First-principles data

| formula | symmetry | system | functional | remark | surface energy σ [J m⁻²] |
|---|---|---|---|---|---|
| RbBrF<sub>2</sub> | R-3m | (11-20) surface, 9.1 Å thick | N12 | doubtful: it includes the strain energy of another functional's geometry | 0.09 |